DFT results

NiAs-type TiSe, (112̄0) facet, 6.7 Å film by WC (remark: doubtful: it includes the strain energy of another functional's geometry) => surface formation energy 1.10 J m⁻²
RhCa₂F₈ (space group C2/m) by r²SCAN => formation energy -3.10 eV atom⁻¹
InHfMg₂ (space group P4/mmm), Nb-for-Hf substitution (NbHf), 1 in 8 by PBEsol => substitution energy 0.55 eV
In₆As₅Sb (space group C2), Pb-for-In substitution (PbIn) (next to 4 As), 1 in 24 by PBEsol => lattice parameter a 6.174 Å, cell length b 18.54 Å, cell parameter along the c axis 6.182 Å, average of the 4 shortest interatomic distances from the doping site 2.771 Å, per-atom volume change ΔV/V0 0.871 %